Simulation summary

Task: estimate the r2SCAN+SOC result for As substituting for N (next to 1 Hf, 4 Nb and 1 Ti) in HfTi2NbN4 in P4mm (1 in 16).
Answer: DOS within ~0.4 eV of EF 0.341 states/eV per atom

Q: What does r2SCAN+rVV10 give for a neutral Rh monovacancy (V_Rh) in intermetallic Fe7Rh in R-3m, no. 166 (simulation box of 32 atoms)?
A: The DOS within ~0.4 eV of EF is 0.667 states/eV per atom, the spin polarization near EF is -57.46 %, the net μ_spin per cell is 79.87 μ_B and the highest spin magnetic moment among all atomic sites is 2.988 μ_B.

Task: estimate the hybrid DFT (HSE06) result for a thin film exposing the (110) face of intermetallic V2MoPd (thickness of about 11 Å, with substitution of the outermost Pd by Pt).
Answer: calculated band gap 0.00 eV

Task: estimate the r2SCAN+SOC result for LaPrRh6B4 in P6/mmm.
Answer: calculated band gap 0.00 eV

Task: estimate the hybrid DFT (HSE06) result for a neutral Ni vacancy (site 1 of 2) in LiNi2IO6 in R3 (40-atom cell).
Answer: calculated maximum bandgap in the neighbourhood of the Fermi energy 2.269 eV, calculated gap between the highest occupied and lowest unoccupied levels 0.000 eV, net μ_spin per cell 0.000 μ_B and highest spin magnetic moment among all atomic sites 1.732 μ_B

Task: estimate the hybrid DFT (HSE06) result for a substitutional Si impurity at the C site (Si_C) in CIn2La6O in Fm-3m, no. 225 (1 out of 4).
Answer: DOS within ~0.4 eV of EF 0.405 states/eV per atom

Q: What does DFT-PBEsol give for Ge2SeSn2Te3 in P-1, no. 2?
A: The atomic volume is 27.1 Å^3/atom.

Task: estimate the DFT-PBEsol result for NbMoAs2 in Pc.
Answer: incompressibility 190 GPa

Q: What does DFT-PBEsol give for the (10-10) facet of scandium gallium oxide ScGaO3 in P6_3/mmc, no. 194 (slab thickness = 11.4 Å)?
A: The conduction band minimum below the vacuum level is 3.53 eV.

Q: What does r2SCAN+D3(BJ) give for a neutral Hg vacancy in CdHg2S3 in C2 (24-atom cell)?
A: The average outward displacement of the defect's nearest neighbors is 0.424 Å and the largest host-atom relaxation distance is 0.960 Å.

Task: estimate the WC result for a substitutional Al impurity at the B site (Al_B) in bandylite (BClCuH4O4) (1 out of 4).
Answer: net μ_spin per cell 4 μ_B and highest spin magnetic moment among all atomic sites 0.671 μ_B

Q: What does hybrid DFT (HSE06) give for the (110) facet of intermetallic Y3Cu4Zn2 in C2/m, no. 12 (slab thickness = 15.5 Å) (remark: doubtful: it includes the strain energy of another functional's geometry)?
A: The surface energy σ is 1.17 J m⁻².